bilayer of H-MoSeTe (Se-Mo-Te from the bottom) midway between AbA BcB and AbA CaC stacking, registry given bottom first, anions in caps
functional: rev-vdW-DF2
remark: not checked against measurements
potential step (top vacuum minus bottom vacuum): 1277.7 mV